Computed values

crystal  case  functional  remark  result
gaseous Mo(CO)5(PH3)  name: pentacarbonyl(phosphine)molybdenum  PBE0-D3(BJ)//ωB97X-D3(BJ)  not checked against measurements  adiabatic electron affinity (anion is a weakly bound complex of fragments) 0.69 eV; anion VDE (anion is a weakly bound complex of fragments) 2.13 eV
gaseous Mo(CO)5  name: pentacarbonylmolybdenum  ωB97M-V//ωB97X-D3(BJ)  -  adiabatic electron affinity E_ea 1.77 eV
gaseous Cr(CO)5  name: pentacarbonylchromium  PBE0-D3(BJ)//ωB97X-D3(BJ)  -  adiabatic electron affinity E_ea 2.22 eV
gaseous MnH(CO)4  name: tetracarbonylhydridomanganese  ωB97M-V//ωB97X-D3(BJ)  not checked against measurements; unsure, as CCSD(T) disagrees  adiabatic electron affinity E_ea 1.95 eV